DFT results

Calculations on W_Al in YAG (Y3Al5O12) in #230 (on the 16a site with 6 O neighbours at a mean 1.92 Å) with DD-RSH-CAM yield a r_min(W–O), charge state q = +3 of 1.89 Å, a W dopant offset from the lattice site at q = +3 of 0.00 Å, a r_min(W–O), charge state q = +2 of 1.91 Å, a W dopant offset from the lattice site at q = +2 of 0.00 Å, a r_min(W–O), charge state q = +1 of 1.99 Å and a W dopant offset from the lattice site at q = +1 of 0.00 Å.
With HSE, we obtain for Al on Ga's site with added F near the interface of amorphous SiO2 on amorphous InGaZnO4 (model 2) (6.4 Å into the amorphous InGaZnO4 from interface 1) (remark: one site in one model; shallow levels aren't counted; the passivant doesn't stay bonded at the defect; includes a wider rearrangement of the stack; a charge that is stable in HSE06 wasn't tried in r2SCAN; its depth differs with its charge) an equilibrium trap charge state with EF at Ev of a-InGaZnO4 of 3 e and a thermodynamically stable charge state for EF at the a-InGaZnO4 CBM of -1 e.
With LAK on r2SCAN geometries, we obtain for InGaZnO4 (R3m) doped with titanium to 7.7×10²⁰ atoms/cm³ (6.25% of the zinc sites) (crystal with Ga and Zn in separate layers, periodic array of neutral dopants, at the undoped r2SCAN lattice, no spin-orbit coupling) (remark: not checked against measurements) an εF − εc for rigid undoped-host bands at matched electron concentration of 1.387 eV and a Fermi-level DOS of the undoped crystal in the rigid-band approximation (RBA) at the same electron density n of 2.2e+21 per eV per cm³.
Calculations on a Zn atom (bonded to 4 O; 3.81 Å from the defect) at an O vacancy holding one H (charge +1; as H on metal; the missing O was bonded to 3 In and 1 Ga; nearest metals Ga at 1.8 Å, In at 2.2 Å, In at 2.3 Å, In at 2.3 Å and In at 3.4 Å) in amorphous In-Ga-Zn-O (In:Ga:Zn = 5:1:3) with r²SCAN (remark: not checked against measurements; a learned potential made the glass; without the cell's charged background, about 0.2 eV higher per unit of positive charge; with the core hole its sign may differ) yield an initial-state Zn 1s core-level binding energy shift relative to the Zn average in the defect-free film of 0.00 eV and a defect-induced initial-state shift in the Zn 1s binding energy of the same atom of -0.02 eV.